Computed values

amorphous In-Ga-Zn oxide (In:Ga:Zn = 1:3:2), O atom (bonded to 1 In and 2 Ga; 2.73 Å from the defect) at interstitial H (charge -1; as H on metal; nearest metals Zn at 1.8 Å, In at 2.0 Å, Zn at 2.6 Å, Ga at 2.8 Å and Ga at 2.9 Å)
functional: HSE06 on r2SCAN geometries
remark: such values missed their lab check; a learned potential made the glass; usually not the lowest form at this charge
NQCC C_Q for ¹⁷O: 3.13 MHz

Rh(EtCp)(cod) adsorbed on Rh(111) precovered with 7.6 O per nm², 1.57 nm² cell, cod: 1,5-cyclooctadiene
functional: rev-vdW-DF2
remark: this method missed its lab check on clean surfaces; includes a transfer of charge that depends on the cell, and is probably overstated; the layer has a lower arrangement that the search missed; the search may have missed a lower arrangement of the layer
adsorbate binding energy (negative = attractive): -1.35 eV

one Y atom on free-standing pristine monolayer 1T-PtS2
functional: r2SCAN+rVV10
remark: this method missed its lab check; at its deepest site the atom has taken the place of one Pt, which it pushed off
−ΔE_ads at the most stable site, relative to the free atom: 6.27 eV
lowest-energy-site energy with respect to bulk yttrium: -1.94 eV

monoclinic zirconium(IV) oxide, point defect Co_Zr, charge +2, spin 5/2, about C1 symmetry, nucleus: O with 1 Co at 2.18 Å and 2 Zr at 2.25 to 2.30 Å, 2.18 Å from the atom with the most spin
functional: HSE06 hybrid DFT
remark: a lower, rearranged state exists; the ground state is unsure
¹⁷O isotropic hyperfine coupling constant: -20.1 MHz
¹⁷O dipolar hyperfine coupling T (A∥ = a_iso + 2T): -24.3 MHz
electric quadrupole interaction constant eQV_zz/h of O-17: -14.3 MHz
electric field gradient asymmetry parameter: 0.19
net spin within the atom's Voronoi cell: 0.983 electrons
net s-electron spin within the atom's projector augmented-wave sphere: 0.019 electrons